crystal	symmetry	functional	result
Al$_{5}$Sb$_{3}$Te$_{3}$	Pmm2	r2SCAN+rVV10	rms vibrational amplitude of Al in the a direction at 298 K 0.113 Å; r.m.s. amplitude of vibration of aluminum parallel to the b axis at 298 K 0.108 Å; square root of the c-axis mean-square displacement (MSD) of Al at 298 K 0.114 Å; rms vibrational amplitude of Sb in the a direction at 298 K 0.104 Å; r.m.s. amplitude of vibration of antimony parallel to the b axis at 298 K 0.102 Å; square root of the c-axis mean-square displacement (MSD) of Sb at 298 K 0.105 Å
Ca$_{2}$N$_{2}$S	C2/c	r2SCAN	rms vibrational amplitude of Ca in the a direction at 298 K 0.098 Å; r.m.s. amplitude of vibration of calcium parallel to the b axis at 298 K 0.101 Å; square root of the c-axis mean-square displacement (MSD) of Ca at 298 K 0.104 Å; rms vibrational amplitude of N in the a direction at 298 K 0.111 Å; r.m.s. amplitude of vibration of nitrogen parallel to the b axis at 298 K 0.113 Å; square root of the c-axis mean-square displacement (MSD) of N at 298 K 0.115 Å
BaAu2SnSe3S	P1	r2SCAN+rVV10	rms vibrational amplitude of Sn in the a direction at 298 K 0.126 Å; r.m.s. amplitude of vibration of tin parallel to the b axis at 298 K 0.124 Å; square root of the c-axis mean-square displacement (MSD) of Sn at 298 K 0.126 Å; rms vibrational amplitude of Se in the a direction at 298 K 0.136 Å; r.m.s. amplitude of vibration of selenium parallel to the b axis at 298 K 0.138 Å; square root of the c-axis mean-square displacement (MSD) of Se at 298 K 0.129 Å
SnCdCu$_{2}$Se$_{3}$S	Cm	r2SCAN	rms vibrational amplitude of S in the a direction at 298 K 0.104 Å; r.m.s. amplitude of vibration of sulfur parallel to the b axis at 298 K 0.112 Å; square root of the c-axis mean-square displacement (MSD) of S at 298 K 0.101 Å
Al$_{2}$ZnSe$_{2}$S$_{2}$	C2	r2SCAN	rms vibrational amplitude of Zn in the a direction at 298 K 0.106 Å; r.m.s. amplitude of vibration of zinc parallel to the b axis at 298 K 0.113 Å; square root of the c-axis mean-square displacement (MSD) of Zn at 298 K 0.108 Å; rms vibrational amplitude of Al in the a direction at 298 K 0.094 Å; r.m.s. amplitude of vibration of aluminum parallel to the b axis at 298 K 0.093 Å; square root of the c-axis mean-square displacement (MSD) of Al at 298 K 0.096 Å
RuP$_{3}$O$_{9}$	P-1	r2SCAN	rms vibrational amplitude of O in the a direction at 298 K 0.103 Å; r.m.s. amplitude of vibration of oxygen parallel to the b axis at 298 K 0.100 Å; square root of the c-axis mean-square displacement (MSD) of O at 298 K 0.099 Å
Cu2MnSnTe2Se2	C2	r2SCAN+rVV10	rms vibrational amplitude of Cu in the a direction at 298 K 0.144 Å; r.m.s. amplitude of vibration of copper parallel to the b axis at 298 K 0.139 Å; square root of the c-axis mean-square displacement (MSD) of Cu at 298 K 0.138 Å; rms vibrational amplitude of Mn in the a direction at 298 K 0.129 Å; r.m.s. amplitude of vibration of manganese parallel to the b axis at 298 K 0.126 Å; square root of the c-axis mean-square displacement (MSD) of Mn at 298 K 0.126 Å
AlAgGeS$_{4}$	I-4	r2SCAN	square root of the c-axis mean-square displacement (MSD) of Ag at 298 K 0.154 Å; rms displacement of Ag perpendicular to c at 298 K 0.152 Å; square root of the c-axis mean-square displacement (MSD) of Al at 298 K 0.103 Å; rms displacement of Al perpendicular to c at 298 K 0.099 Å; square root of the c-axis mean-square displacement (MSD) of Ge at 298 K 0.095 Å; rms displacement of Ge perpendicular to c at 298 K 0.101 Å
Mo$_{3}$YLiO$_{8}$	P3m1	r2SCAN+U	square root of the c-axis mean-square displacement (MSD) of O at 298 K 0.083 Å; rms displacement of O perpendicular to c at 298 K 0.081 Å
CuCoFeF6	P42nm	r2SCAN+U	rms displacement of Fe perpendicular to c at 298 K 0.090 Å
KLiN2H4S2O6	P21	r2SCAN	rms vibrational amplitude of K in the a direction at 298 K 0.165 Å; r.m.s. amplitude of vibration of potassium parallel to the b axis at 298 K 0.147 Å; square root of the c-axis mean-square displacement (MSD) of K at 298 K 0.141 Å; rms vibrational amplitude of Li in the a direction at 298 K 0.134 Å; r.m.s. amplitude of vibration of lithium parallel to the b axis at 298 K 0.131 Å; square root of the c-axis mean-square displacement (MSD) of Li at 298 K 0.143 Å
Sn$_{2}$Be$_{2}$As$_{3}$P	C2	r2SCAN	rms vibrational amplitude of As in the a direction at 298 K 0.083 Å; r.m.s. amplitude of vibration of arsenic parallel to the b axis at 298 K 0.082 Å; square root of the c-axis mean-square displacement (MSD) of As at 298 K 0.082 Å; rms vibrational amplitude of P in the a direction at 298 K 0.080 Å; r.m.s. amplitude of vibration of phosphorus parallel to the b axis at 298 K 0.082 Å; square root of the c-axis mean-square displacement (MSD) of P at 298 K 0.083 Å
SnO(SO4)	C2/c	r2SCAN	rms vibrational amplitude of Sn in the a direction at 298 K 0.078 Å; r.m.s. amplitude of vibration of tin parallel to the b axis at 298 K 0.084 Å; square root of the c-axis mean-square displacement (MSD) of Sn at 298 K 0.062 Å; rms vibrational amplitude of S in the a direction at 298 K 0.076 Å; r.m.s. amplitude of vibration of sulfur parallel to the b axis at 298 K 0.080 Å; square root of the c-axis mean-square displacement (MSD) of S at 298 K 0.084 Å
NaGeTaO$_{5}$	C2/c	r2SCAN	rms vibrational amplitude of Na in the a direction at 298 K 0.145 Å; r.m.s. amplitude of vibration of sodium parallel to the b axis at 298 K 0.096 Å; square root of the c-axis mean-square displacement (MSD) of Na at 298 K 0.221 Å; rms vibrational amplitude of Ge in the a direction at 298 K 0.069 Å; r.m.s. amplitude of vibration of germanium parallel to the b axis at 298 K 0.063 Å; square root of the c-axis mean-square displacement (MSD) of Ge at 298 K 0.074 Å
IrRhMg$_{2}$O$_{6}$	R3	r2SCAN	square root of the c-axis mean-square displacement (MSD) of Mg at 298 K 0.075 Å; rms displacement of Mg perpendicular to c at 298 K 0.071 Å; square root of the c-axis mean-square displacement (MSD) of Rh at 298 K 0.052 Å; rms displacement of Rh perpendicular to c at 298 K 0.051 Å; square root of the c-axis mean-square displacement (MSD) of Ir at 298 K 0.050 Å; rms displacement of Ir perpendicular to c at 298 K 0.049 Å
CdCu$_{2}$SiTe$_{2}$S$_{2}$	Fmm2	r2SCAN	rms vibrational amplitude of S in the a direction at 298 K 0.102 Å; r.m.s. amplitude of vibration of sulfur parallel to the b axis at 298 K 0.104 Å; square root of the c-axis mean-square displacement (MSD) of S at 298 K 0.104 Å
V2O3F	Cmcm	r2SCAN+U	rms vibrational amplitude of F in the a direction at 298 K 0.102 Å; r.m.s. amplitude of vibration of fluorine parallel to the b axis at 298 K 0.092 Å; square root of the c-axis mean-square displacement (MSD) of F at 298 K 0.078 Å
GaMn$_{2}$ZnO$_{6}$	P1	r2SCAN+U	rms vibrational amplitude of Zn in the a direction at 298 K 0.071 Å; r.m.s. amplitude of vibration of zinc parallel to the b axis at 298 K 0.068 Å; square root of the c-axis mean-square displacement (MSD) of Zn at 298 K 0.080 Å; rms vibrational amplitude of Mn in the a direction at 298 K 0.056 Å; r.m.s. amplitude of vibration of manganese parallel to the b axis at 298 K 0.056 Å; square root of the c-axis mean-square displacement (MSD) of Mn at 298 K 0.056 Å
VCuAgO$_{4}$	I-4	r2SCAN	square root of the c-axis mean-square displacement (MSD) of O at 298 K 0.154 Å; rms displacement of O perpendicular to c at 298 K 0.109 Å
BaAg2SiSe2S2	C2	r2SCAN+rVV10	rms vibrational amplitude of S in the a direction at 298 K 0.112 Å; r.m.s. amplitude of vibration of sulfur parallel to the b axis at 298 K 0.110 Å; square root of the c-axis mean-square displacement (MSD) of S at 298 K 0.106 Å
MnZn$_{4}$Te$_{4}$Se	I-4	r2SCAN+rVV10	square root of the c-axis mean-square displacement (MSD) of Se at 298 K 0.103 Å; rms displacement of Se perpendicular to c at 298 K 0.103 Å
CuAgF$_{4}$	P2$_{1}$/c	r2SCAN	rms vibrational amplitude of Ag in the a direction at 298 K 0.101 Å; r.m.s. amplitude of vibration of silver parallel to the b axis at 298 K 0.105 Å; square root of the c-axis mean-square displacement (MSD) of Ag at 298 K 0.120 Å; rms vibrational amplitude of Cu in the a direction at 298 K 0.092 Å; r.m.s. amplitude of vibration of copper parallel to the b axis at 298 K 0.097 Å; square root of the c-axis mean-square displacement (MSD) of Cu at 298 K 0.106 Å
MgTi2VO6	R3	r2SCAN+U	square root of the c-axis mean-square displacement (MSD) of Mg at 298 K 0.072 Å; rms displacement of Mg perpendicular to c at 298 K 0.069 Å; square root of the c-axis mean-square displacement (MSD) of Ti at 298 K 0.058 Å; rms displacement of Ti perpendicular to c at 298 K 0.061 Å; square root of the c-axis mean-square displacement (MSD) of V at 298 K 0.061 Å; rms displacement of V perpendicular to c at 298 K 0.061 Å
monoclinic dicopper tin trisulfide	-	r2SCAN	rms vibrational amplitude of S in the a direction at 298 K 0.098 Å; r.m.s. amplitude of vibration of sulfur parallel to the b axis at 298 K 0.098 Å; square root of the c-axis mean-square displacement (MSD) of S at 298 K 0.101 Å